Computed values

VGaAl₂ (I-4m2, no. 119), (111) face / r²SCAN+rVV10 / vacuum work function 4.33 eV